Calculated properties

We ran PBEsol ΔSCF on r2SCAN+rVV10 geometries on an N atom (in C6H16NSi; bonded to 2 C and Si; accepting an H bond from O) of the adsorbed product of the step O-H* + SiMe3(NEt2) → O-SiMe2(NEt2)* + CH4 on silanol-terminated SiO₂ (α-cristobalite, (101) face) with 4.9 single ≡Si–OH sites per nm² (coverage 0.61 per nm²) (remark: not checked against measurements; the product may have lower forms) and found that its core-level N 1s binding-energy shift (relative to N bonded to 2 C and Si in gaseous SiMe3(NEt2)) is 0.81 eV.

When the reaction O-H* + Hf(NMe2)4 → O-Hf(NMe2)3* + HNMe2 (first ligand exchange) on GaN(0001), with OH on three in four of the top Ga atoms and H2O on the rest (1.05 nm² cell) is calculated with r2SCAN+rVV10 (remark: the polar slab has an unscreened field), the Bader charge of the reacting O atom at the transition state is -1.33 e, the Bader charge of the reacting H atom at the transition state is 0.57 e, the Bader charge of the reacting Hf atom at the transition state is 2.48 e and the Bader charge of the reacting N atom at the transition state is -1.22 e.

When substitutional F at the O site in a-InGaZnO with In:Ga:Zn = 3:1:1 (charge +1, as a fluoride ion, with F bonded to In at 2.18 Å, In at 2.26 Å, Zn at 2.36 Å, In at 2.63 Å) is calculated with r2SCAN (remark: a learned potential made the glass), the ω_max of the defect (harmonic, host fixed) is 357 cm-1 and the Bader charge q_Bader of that F is -0.80 e.

We ran r2SCAN-D4//ωB97X-D3(BJ) on the gas-phase dissociation PMe3 → PMe2 + CH3 (remark: not checked against measurements) and found that its bond strength (BDE, 0 K) is 2.82 eV.

We ran r2SCAN+rVV10 on I_Se defect in a free-standing 1T-PtSe₂ monolayer (remark: not checked against measurements) and found that its q = 0 formation energy w.r.t. solid I and solid Se is 1.11 eV.

When CHCHCHC(ads) on Si-terminated TiSi₂(111), C54 phase is calculated with rev-vdW-DF2 (remark: this method missed its lab check; the surface itself rearranges), the formation energy with CH₄(g) and H₂(g) as reference states is 4.61 eV.

We ran r2SCAN+rVV10 on the etch step *Al + *NH2 + HF(g) + HF(g) → *Al-F + HF(g) + NH3(g) (HF turning NH2 into NH3, with a second HF as the proton's relay) on AlN(0001) with 75% of the top-layer Al atoms terminated by NH₂ and 25% by NH₃ (1.00 nm² cell) (remark: the polar slab has an unscreened field) and found that its zero-point correction ΔE_ZPE to the adsorption energy of the co-adsorbed reactant pair is 0.13 eV and its zero-point energy correction to the reaction energy from separated reactants to separated products is 0.01 eV.

When the surface reaction CCN_ads → CN_ads + C_ads at the Al/Ir-terminated (110) surface of IrAl is calculated with rev-vdW-DF2 (remark: not checked against measurements), the reaction energy E_rxn, non-interacting separate adsorbates is 0.03 eV.

We ran r2SCAN-D4/SMD//B3LYP-D4 on the aqueous cleavage of the Ge-O bond of Ge(OH)3-OSiH3 (a cluster model of SiGe's oxide) by HF2⁻ with NH4⁺ (3 further explicit waters, etchant at 1 mol/L, its parts already together, associative path) (remark: this method missed its lab check; in ωB97M-V/SMD it lies below a neighboring minimum, so is no barrier from that side) and found that its ΔG of TS2 vs. separated reactants (H transfer, 25 °C) is 3.8 kJ mol⁻¹.

When the ligand exchange [Ge(OH)₆]²⁻ + H₄SiO₄ → [Ge(H₂SiO₄)(OH)₄]²⁻ + 2 H₂O in water (ligand, in any protonation state: silicate) is calculated with ωB97M-V/SMD//B3LYP-D4 with 12 explicit outer waters plus a DLPNO-CCSD(T) correction found without them (remark: not checked against measurements, and ωB97M-V/SMD's mean absolute error on binding constants is 1.8 log units), the log_10 K (25 °C) is 5.0.

When C49 ZrSi₂ is calculated with r2SCAN+rVV10//rev-vdW-DF2 (remark: not checked against measurements), the Gibbs formation energy at 200 °C, harmonic phonons is -0.678 eV/atom, the Gibbs formation energy at 300 °C, harmonic phonons is -0.676 eV/atom and the Gibbs formation energy at 400 °C, harmonic phonons is -0.673 eV/atom.

We ran r2SCAN+rVV10 on Y/F co-doped o-HfO₂ (nonpolar Pbcn, Y on 6.25% of cation sites, F on 3.12% of anion sites) (stress-free, one quasi-random Hf30Y2O62F2 cell) (remark: not checked against measurements) and found that its energy referenced to the polar Pca21 structure is 77.9 meV per formula unit.